First-principles data

Q: What does B2GP-PLYP-D3(BJ)//ωB97X-D3(BJ) give for gaseous PdCp(NH2) (name: amido(cyclopentadienyl)palladium) (remark: not checked against measurements; spin-contaminated)?
A: The adiabatic ionization energy is 7.23 eV.

Task: estimate the ωB97M-V/C-PCM//B3LYP-D4 result for the wet-chemical oxidation of the Ga-P bond in GaP (Ga(OH)2(H2O)-PH2 cluster) by aqueous H2O2 containing H3O⁺ (stepwise oxidation mechanism, with 3 additional explicit waters, etchant as a preformed complex at 1 M) (remark: this method missed its lab check; probably too high, as this functional overestimates saddles with a long O-O bond; includes the metal's uptake of water; the metal may hold too few waters).
Answer: Gibbs energy of the first transition state relative to the separated reactants (P-O forms, O-O breaks and 2 H transfers, 25 °C) 56.6 kJ/mol

Task: estimate the r2SCAN+rVV10 result for the etch step *Au + *F → AuF(g) (the Au is an adatom, and takes F from the terrace) on Au(111) with 0.9 F per nm² on its terrace (1.16 nm² cell).
Answer: zero-point correction to the activation barrier -0.01 eV and zero-point correction to the reaction energy (to the separated products) -0.02 eV

Task: estimate the DFT (r2SCAN) result for the Cl-N pair (Cl_{O}–N_{O}) in α-Al2O3 [R-3c] (charge state +2).
Answer: Bader charge of Al (one atom 1.9 Å from the defect's centre) 2.47 e, Bader charge of Al (one atom 2.3 Å from the defect's centre) 2.50 e, Bader charge of Al (one atom 2.4 Å from the defect's centre) 2.50 e, Bader charge of O (one atom 2.4 Å from the defect's centre) -1.65 e, Bader charge of O (mean over 3 atoms 2.5 Å from the defect's centre) -1.66 e and Bader charge of Al (one atom 2.6 Å from the defect's centre) 2.50 e